DFT results

When Pa3UN6 [P3m1] is calculated with DFT-PBE, the net magnetization is 0.28 Bohr magnetons per atom.

We ran r2SCAN+rVV10 on tetragonal KCoCl3 [P4/mmm] and found that its net magnetization is 0.00 Bohr magnetons per atom.